We ran PBEsol on VP2 (space group C2/m) and found that its volume is 13.3 Å³ per atom.

When TiGeO4 (space group Cmmm, No. 65) (at 10 GPa) is calculated with r2SCAN, the calculated smallest direct gap is 1.765 eV.

We ran PBEsol on Ga2Si2O7 (space group C2/m) and found that its bulk modulus is 185 GPa.

We ran r2SCAN on Gd4P3Sb (space group Cmmm, No. 65) (remark: without LO-TO splitting) and found that its top optical phonon is 284 cm⁻¹.

When In2S2Se (space group I41md) is calculated with LDA, the calculated band gap is 1.56 eV.

We ran PBEsol on HgZnTe2 (space group I-42d, No. 122) and found that its volume is 30.9 Å³ per atom.

We ran r2SCAN on Ni5Al3 (space group Cmmm, No. 65) (-1% biaxial strain in the (100) plane) and found that its volume is 11.3 Å³ per atom.

We ran PET-OMat-S (machine-learned potential) on TaNbSn (space group I4mm, No. 107) and found that its energy of formation is -0.07 eV per atom.